Compound & System & Functional & Remark & Result \\
\hline
bare GaN(10-10) & surface Ga atom (bonded to 3 N, and to O of the adsorbate; level with the adsorbate-free surface's top heavy atom) beside the adsorbed product of the step MoO2Cl2 → MoO2Cl* + Cl*, coverage 1.01 per nm² & r2SCAN ΔSCF on r2SCAN+rVV10 geometries & its lab check passed, but had no case like this; the product may have lower forms & gallium 2p3/2 core-electron binding energy shift (ΔCEBE) from the same level in the substrate 0.16 eV; initial-state contribution to the Ga 2p3/2 core-level shift relative to the substrate peak -0.02 eV; Ga 2p3/2 core-level shift from the substrate line (final-state part only) 0.18 eV \\
amorphous InGaZnO4 with 6.9 OH groups/nm² & surface Ga atom (bonded to 5 O; 1.8 Å below the surface's top heavy atom) & HSE06 ΔSCF on r2SCAN+rVV10 geometries & its lab check passed, but had no case like this; one small patch, and a learned potential made the glass; the surface is metastable, as it has a lower form & gallium 2p3/2 core-electron binding energy shift (ΔCEBE) from the same level in the substrate 0.57 eV \\